Within r²SCAN+SOC, substitutional B on the P site (3-fold site) in Ba₃Cu₄P₄ (space group #164) (substitution level 1/12) is found to have an electronic density of states near the Fermi level (within about 0.4 eV) of 0.493 states/eV per atom.